According to RPBE//r2SCAN+rVV10, the reaction O-H* + ZnEt2 → O-ZnEt* + C2H6 (first ligand exchange) on OH-terminated 4H-SiC(0001) with one OH per surface Si (0.98 nm² supercell) (remark: not checked against measurements; on the hexagonally stacked one of this polytype's two terraces) has an adsorption energy before reaction (negative if bound) of 0.36 eV, a reaction energy (from the separated reactants to the separated products) of -1.02 eV, a reaction energy (from the separated reactants to the adsorbed products, before desorption) of -0.81 eV and a desorption energy of the gaseous product of -0.21 eV.
At the RPBE//r2SCAN+rVV10 level, the reaction Ga(CH3)3(g) → Ga(CH3)2* + CH3* (dissociative adsorption; Ga(CH3)2 goes to the N atom and CH3 to the Ga atom) at two bonded surface atoms (bare Ga and bare N) on GaN (10-10) (clean, 1 Sc in nearest like top-layer site not bonded to reaction site) (1.32 nm² surface cell) (remark: not checked against measurements) shows an adsorption energy before reaction (negative if bound) of -0.57 eV and a reaction energy (from the separated reactants to the product) of -1.15 eV.
At the RPBE//r2SCAN+rVV10 level, the reaction In(CH3)3(g) + H* → In(CH3)2* + CH4(g) (exchange with a surface group; the molecule's C atom bonds to the surface group's H atom, and the rest of the molecule stays on the surface) at a surface N atom on H-covered (000-1) surface of InN (H on 3 of every 4 surface atoms, 1.30 nm² slab cell) (remark: not checked against measurements) shows an adsorption energy before reaction (negative if bound) of -0.50 eV, a reaction energy (from the separated reactants to the separated products) of -0.43 eV and a reaction energy (from the separated reactants to the adsorbed products, before desorption) of -0.06 eV.
According to HSE06-D3(BJ)//r2SCAN+rVV10, the ligand transfer F* + AlCl(CH3)2 → Cl* + AlF(CH3)2, which hands Cl to a top Al atom (originally bonded to 6 F; already with 2 Cl in place of as many F) on alpha-AlF$_3$ (01-12), 6-fold coordinated site (1.92 nm² surface cell) (remark: not checked against measurements) has an adsorption energy before reaction (negative if bound) of -2.21 eV.
At the RPBE//r2SCAN+rVV10 level, the etch step (*Ge)2GeF2 + H2O(g) → (*Ge)GeF2(OH) + *GeH (H2O breaking the Ge-Ge back bond; once the site has reacted with 1 F2) on F-covered Ge(111) with one adatom bound to each topmost Ge (1.25 nm² surface cell) (remark: not checked against measurements; an adsorbed atom starts beneath the surface) shows an adsorption energy before reaction (negative if bound) of -0.08 eV, a reaction energy (from the separated reactants to the product) of 0.66 eV and a reaction energy (from the separated reactants to the product, at the best site found) of 0.55 eV.
At the RPBE//r2SCAN+rVV10 level, the reaction AlMe2(OiPr) → AlMe(OiPr)* + Me* (dissociative adsorption) on bare Cu(111) (0.88 nm² cell) (remark: not checked against measurements) shows an adsorption energy before reaction (negative if bound) of 0.36 eV and a reaction energy (from the separated reactants to the product) of 0.60 eV.
According to HSE06-D3(BJ)//r2SCAN+rVV10, the etch step *InCl + HCl(g) → *InCl-Cl + H (on 1 As) (HCl splitting its H-Cl bond; once the site has reacted with 1 HCl) on bare In0.5Ga0.5As(110) (1.46 nm² cell) (remark: not checked against measurements; the alloy is an ordered stand-in) has an adsorption energy before reaction (negative if bound) of -0.67 eV.
According to ωB97M-V//r2SCAN+rVV10, the ligand transfer F* + SOCl2 → Cl* + SOFCl, which hands Cl to a top Hf atom (originally bonded to 6 F) on HfF$_4$ (amorphous) (1.39 nm² surface cell) (remark: not checked against measurements; one site of one small amorphous model) has an adsorption energy before reaction (negative if bound) of -1.06 eV, a reaction energy (from the separated reactants to the separated products) of 0.02 eV, a reaction energy (from the separated reactants to the adsorbed products, before desorption) of -0.42 eV and a desorption energy of the gaseous product of 0.43 eV.
According to r2SCAN+rVV10, the etch step CF4(g) → CF3 (on 1 O) + F (on 1 Ge) (CF4 breaking its C-F bond) on bare rutile GeO2(110) (1.07 nm² cell) (remark: not checked against measurements; sensitive to the slab's thickness) has an adsorption energy before reaction (negative if bound) of -0.44 eV and a reaction energy (from the separated reactants to the product) of -1.56 eV.
At the rev-vdW-DF2//r2SCAN+rVV10 level, the reaction O-H* + AlMe2Cl → O-AlMeCl* + CH4 (first ligand exchange) on amorphous HfO$_2$ surface with 6.7 OH groups per square nanometer (1.19 nm² supercell) (remark: not checked against measurements; includes a rearrangement of the surface; one patch of a glass that a learned potential made; other bonds change too) shows an adsorption energy before reaction (negative if bound) of -2.01 eV.
According to HSE06-D3(BJ)//r2SCAN+rVV10, the reaction Si-H* + Ta(NtBu)(NEt2)3 → Si-Ta(NtBu)(NEt2)2* + HNEt2 (ligand exchange on a hydrogen-ended surface) on H-terminated Si(100)-(2×1) with one H per dimer atom (1.18 nm² supercell) (remark: not checked against measurements) has an adsorption energy before reaction (negative if bound) of -1.13 eV, a reaction energy (from the separated reactants to the separated products) of -0.34 eV, a reaction energy (from the separated reactants to the separated products, at the best site found) of -0.77 eV, a reaction energy (from the separated reactants to the adsorbed products, before desorption) of -0.78 eV and a desorption energy of the gaseous product of 0.44 eV.
At the HSE06-D3(BJ)//r2SCAN+rVV10 level, the etch step (*O)3Si(OH) + HF(g) → (*O)3SiF + H2O(g) (HF replacing OH) on amorphous SiO$_2$ with 1.4 × 10¹⁴ free OH groups/cm² (Si site with initial Si-O bond lengths of 1.62, 1.64, 1.64 and 1.66 Å, cleavage of the 1.62 Å bond, 1.45 nm² surface cell) (remark: not checked against measurements; one patch of a glass that a learned potential made; one site of one small amorphous model; the surface is metastable, as it has a lower form) shows an adsorption energy before reaction (negative if bound) of -0.58 eV.
According to rev-vdW-DF2//r2SCAN+rVV10, the reaction O-H* + ZnEt2 → O-ZnEt* + C2H6 (first ligand exchange) on hydroxylated β-Ga$_2$O$_3$(010) bearing 5.8 terminal and 5.8 bridging OH groups per nm² (1.37 nm² supercell) (remark: not checked against measurements) has an adsorption energy before reaction (negative if bound) of -0.74 eV, a reaction energy (from the separated reactants to the separated products) of -1.84 eV, a reaction energy (from the separated reactants to the separated products, at the best site found) of -1.90 eV, a reaction energy (from the separated reactants to the adsorbed products, before desorption) of -2.10 eV and a desorption energy of the gaseous product of 0.27 eV.
At the rev-vdW-DF2//r2SCAN+rVV10 level, the reaction SiH(NMe2)3 → SiH(NMe2)2* + NMe2* (dissociative adsorption) on bare α-Al2O3(0001) (1.37 nm² supercell) (remark: not checked against measurements) shows an adsorption energy before reaction (negative if bound) of -2.27 eV and a reaction energy (from the separated reactants to the product, at the best site found) of -2.78 eV.
At the RPBE//r2SCAN+rVV10 level, the etch step (*O)Si(OH)3 + H2O(g) → *OH + Si(OH)4(g) (H2O breaking the last Si-O back bond, with a neighbouring group of the surface as the proton's relay; once the site has reacted with 2 H2O) on amorphous Si$_2$N$_2$O surface with 1.7 NH$_2$/nm², 3.4 OH/nm² and 3.4 NH/nm² (Si site with initial Si-O bond lengths of 1.62, 1.62, 1.63 and 1.63 Å, cleavage of the 1.62 Å bond, 1.18 nm² surface cell) (remark: not checked against measurements; one patch of a glass that a learned potential made; one site of one small amorphous model; the surface is metastable, as it has a lower form) shows an adsorption energy before reaction (negative if bound) of -0.01 eV and a reaction energy (from the separated reactants to the separated products, at the best site found) of 0.26 eV.
At the RPBE//r2SCAN+rVV10 level, the reaction NH3(g) + CH3* → NH2* + CH4(g) (exchange with a surface group; the molecule's H atom bonds to the surface group's C atom, and the rest of the molecule stays on the surface) at a surface Ga atom on clean GaN(10-10) but for one Mg atom in the closest like top site not directly bonded to the site (next to an H-covered N atom, in-plane cell area 1.32 nm²) (remark: not checked against measurements) shows an adsorption energy before reaction (negative if bound) of -0.95 eV, a reaction energy (from the separated reactants to the separated products) of -0.48 eV, a reaction energy (from the separated reactants to the adsorbed products, before desorption) of -0.49 eV and a desorption energy of the gaseous product of 0.02 eV.
At the r2SCAN+rVV10 level, the etch step (*Ge)2(*SiH)Ge• + CF3I(g) → (*Ge)2(*SiH)GeI + CF3(g) (the dangling bond taking I from CF3I) on H-terminated Si$_{0.5}$Ge$_{0.5}$(100)-(2×1) with one H per dimer atom (1.22 nm² surface cell) (remark: not checked against measurements; one random arrangement of the alloy) shows an adsorption energy before reaction (negative if bound) of -0.34 eV, a reaction energy (from the separated reactants to the separated products) of -0.43 eV, a reaction energy (from the separated reactants to the adsorbed products, before desorption) of -0.57 eV and a desorption energy of the gaseous product of 0.14 eV.
According to rev-vdW-DF2//r2SCAN+rVV10, the reaction H2O(g) → OH* + H* (dissociative adsorption; OH goes to the Sn atom and H to the Ge atom) at neighbouring atoms of two dimers in one row (bare Ge and bare Sn) on clean Ge(001)-2×1 (2.56 nm² cell) (remark: not checked against measurements) has an adsorption energy before reaction (negative if bound) of -0.52 eV and a reaction energy (from the separated reactants to the product) of -0.41 eV.
According to RPBE//r2SCAN+rVV10, the reaction N-H* + AlMe2(OiPr) → N-AlMe(OiPr)* + CH4 (first ligand exchange) on TiN(111), with a full layer of NH in the places of the next N (0.93 nm² surface cell) (remark: not checked against measurements) has an adsorption energy before reaction (negative if bound) of 0.19 eV, a reaction energy (from the separated reactants to the separated products) of -1.18 eV, a reaction energy (from the separated reactants to the adsorbed products, before desorption) of -1.09 eV and a desorption energy of the gaseous product of -0.09 eV.
At the RPBE//r2SCAN+rVV10 level, the reaction AsH2C(CH3)3(g) + Cl* → AsHC(CH3)3* + HCl(g) (exchange with a surface group; the molecule's H atom bonds to the surface group's Cl atom, and the rest of the molecule stays on the surface) at a surface In atom on otherwise clean InAs(110) (a neighbouring As bears H, 1.57 nm² cell) (remark: not checked against measurements) shows an adsorption energy before reaction (negative if bound) of -0.16 eV and a reaction energy (from the separated reactants to the separated products) of 1.01 eV.
At the ωB97M-V//r2SCAN+rVV10 level, the etch step *TiCl3 + HCl(g) → *TiCl3-Cl + H (on 1 Cl) (HCl splitting its H-Cl bond; once the site has reacted with 3 HCl) on adsorbate-free anatase TiO$_2$(001) (1.28 nm² surface cell) (remark: not checked against measurements; the surface is metastable, as it has a lower form) shows an adsorption energy before reaction (negative if bound) of -0.47 eV.
At the ωB97M-V//r2SCAN+rVV10 level, the etch step CF3I(g) → CF3 (on 1 O and 2 Sr) + I (on 2 Sr), with the surface's Ti-O, Sr-O and Sr-O parted (CF3I breaking its C-I bond) on bare tetragonal SrTiO3(001), SrO-ended (1.21 nm² cell) (remark: not checked against measurements) shows an adsorption energy before reaction (negative if bound) of -0.80 eV and a reaction energy (from the separated reactants to the product) of -3.76 eV.
At the HSE06-D3(BJ)//r2SCAN+rVV10 level, the ligand transfer F* + Zn(CH3)2 → CH3* + ZnF(CH3), which hands CH3 to a top Zr atom (originally bonded to 6 F) on (100) crystal plane of beta-phase ZrF$_4$, as a surface (1.54 nm² surface cell) (remark: not checked against measurements) shows an adsorption energy before reaction (negative if bound) of -0.54 eV, a reaction energy (from the separated reactants to the separated products) of 1.19 eV, a reaction energy (from the separated reactants to the adsorbed products, before desorption) of -0.66 eV and a desorption energy of the gaseous product of 1.84 eV.
According to HSE06-D3(BJ)//r2SCAN+rVV10, the etch step (*N)2(*NH)ZrF + HF(g) → (*N)2ZrF2···*NH2 (HF adding across the Zr-N back bond (to *NH); Zr in place of the reacting Si atom; the site also has a dative bond to *NH) on β-Si3N4(0001) with 6.0 NH2 and 6.0 NH per nm² (1.50 nm² cell) (remark: not checked against measurements) has an adsorption energy before reaction (negative if bound) of -0.69 eV and a reaction energy (from the separated reactants to the product) of -1.58 eV.
At the rev-vdW-DF2//r2SCAN+rVV10 level, the etch step NF3(g) → F (on 2 Zn) + NF2 (on 1 O) (NF3 breaking its N-F bond) on bare surface of noncrystalline InGaZnO$_4$ (1.16 nm² surface cell) (remark: not checked against measurements; one patch of a glass that a learned potential made) shows an adsorption energy before reaction (negative if bound) of -0.33 eV and a reaction energy (from the separated reactants to the product) of -1.74 eV.
According to rev-vdW-DF2//r2SCAN+rVV10, the etch step CF3I(g) → CF3 (near the surface, with no covalent bond to it) + I (on 2 Ni) (CF3I breaking its C-I bond) on clean NiO(100) (1.38 nm² surface cell) (remark: not checked against measurements; no Hubbard U) has an adsorption energy before reaction (negative if bound) of -0.53 eV.
At the HSE06-D3(BJ)//r2SCAN+rVV10 level, the reaction Si2H6(g) → SiH3* + SiH3* (dissociative adsorption; SiH3 goes to the Ga atom and SiH3 to the As atom) at two bonded surface atoms (bare Ga and bare As) on clean GaAs(111)A-2×2 (1.66 nm² cell) (remark: not checked against measurements) shows an adsorption energy before reaction (negative if bound) of -0.58 eV and a reaction energy (from the separated reactants to the product) of -0.57 eV.
At the r2SCAN+rVV10 level, the etch step CH3F(g) → CH3 (on 1 P) + F (on 1 In) (CH3F breaking its C-F bond) on clean InP(110) (1.47 nm² surface cell) (remark: not checked against measurements) shows an adsorption energy before reaction (negative if bound) of -0.49 eV and a reaction energy (from the separated reactants to the product) of -1.64 eV.
At the rev-vdW-DF2//r2SCAN+rVV10 level, the etch step (*C)2CH2 + H(g) → (*C)CH3 + *C• (H• breaking the C-C back bond; once the site has reacted with 1 H2) on diamond(111), with one H on each top C atom (0.88 nm² cell) (remark: not checked against measurements) shows an adsorption energy before reaction (negative if bound) of -0.18 eV.
According to RPBE//r2SCAN+rVV10, the reaction C3H8(g) → CH(CH3)2* + H* (dissociative adsorption; CH(CH3)2 goes to the Al atom and H to the N atom) at two bonded surface atoms (bare Al and bare N) on clean AlN(10-10) (1.23 nm² cell) (remark: not checked against measurements) has an adsorption energy before reaction (negative if bound) of 0.11 eV and a reaction energy (from the separated reactants to the product) of -0.71 eV.
According to r2SCAN+rVV10, the reaction PH3(g) + Cl* → PH2* + HCl(g) (exchange with a surface group; the molecule's H atom bonds to the surface group's Cl atom, and the rest of the molecule stays on the surface) at a surface Ga atom on otherwise clean GaP(110) (H* on a neighboring P, 1.25 nm² periodic cell) (remark: not checked against measurements) has an adsorption energy before reaction (negative if bound) of -1.16 eV, a reaction energy (from the separated reactants to the separated products) of 0.99 eV, a reaction energy (from the separated reactants to the adsorbed products, before desorption) of 0.55 eV and a desorption energy of the gaseous product of 0.44 eV.